Calculated properties

Within r²SCAN+rVV10, SnNaP [#186] (T/K = 300) is found to have a median free path (heat carriers) of 24 nm, a median speed (heat carriers) of 1.9 km/s and a median lifetime (heat carriers) of 12 ps.
Within HSE06, Sr$_{3}$TeS$_{2}$ [#164] is found to have an electronic permittivity of 4.67, a refractive index of 2.16, a birefringence of 0.023, a reflectance below the gap of 0.135 and an electronic polarisability of 23.8 Å³ per formula unit.
Within HSE06+SOC, p-type transport in trirutile-type Li$_{2}$GeF$_{6}$ is found to have a Seebeck coefficient at 900 K (doping 1e+18 per cm³) of 815 μV/K, a Seebeck coefficient at 900 K (doping 1e+19 per cm³) of 617 μV/K, a Seebeck coefficient at 900 K (doping 1e+20 per cm³) of 419 μV/K and a Seebeck coefficient at 900 K (doping 1e+21 per cm³) of 228 μV/K.
Within HSE06+SOC, Ba$_{5}$Sb$_{4}$ [#64] is found to have a undoped conductivity over relaxation time (a, 600 K) of 0.0016 ×10¹⁸ per Ω m s, a undoped conductivity over relaxation time (a, 900 K) of 0.019 ×10¹⁸ per Ω m s, a undoped conductivity over relaxation time (b, 600 K) of 0.016 ×10¹⁸ per Ω m s, a undoped conductivity over relaxation time (b, 900 K) of 0.22 ×10¹⁸ per Ω m s, a undoped conductivity over relaxation time (c, 600 K) of 0.023 ×10¹⁸ per Ω m s and a undoped conductivity over relaxation time (c, 900 K) of 0.33 ×10¹⁸ per Ω m s.
Holes in CdS [P63mc] was studied in HSE06+SOC, where its Seebeck coefficient at 300 K (doping 1e+18 per cm³) equals 564 μV/K, its Seebeck coefficient at 300 K (doping 1e+19 per cm³) equals 368 μV/K, its Seebeck coefficient at 300 K (doping 1e+20 per cm³) equals 188 μV/K and its Seebeck coefficient at 300 K (doping 1e+21 per cm³) equals 59 μV/K.
P-type transport in ZnMgTe$_{2}$ [#115] was studied in HSE06+SOC, where its Seebeck coefficient at 900 K (doping 1e+18 per cm³) equals 652 μV/K, its Seebeck coefficient at 900 K (doping 1e+19 per cm³) equals 455 μV/K, its Seebeck coefficient at 900 K (doping 1e+20 per cm³) equals 262 μV/K and its Seebeck coefficient at 900 K (doping 1e+21 per cm³) equals 106 μV/K.
Within r²SCAN, ZnSrAsF [#129] (T/K = 300) is found to have a lattice thermal conductivity within one 100 nm grain (a) of 3.7 W/(m K), a lattice thermal conductivity within one 100 nm grain (b) of 3.7 W/(m K) and a lattice thermal conductivity within one 100 nm grain (c) of 1.8 W/(m K).
N-type carriers in Ge$_{2}$TeSe [#26] was studied in r²SCAN+SOC (remark: The undoped crystal's own electrons and holes change the coefficient by 10 μV/K or more up to 10¹⁹ per cm³ at 600 K and up to 10²⁰ at 900 K, and the second set's often at heavier doping and lower temperature too. Those values, of which some even have their sign reversed, hang on the gap, and on giving electrons and holes the same relaxation time. r2SCAN usually makes a gap too narrow. HSE06 gives these bands a gap of 0.36 eV), where its highest power factor over relaxation time (with a coefficient of at least 100 microvolt per K, 600 K) equals 29 ×10¹⁰ W/(m K² s).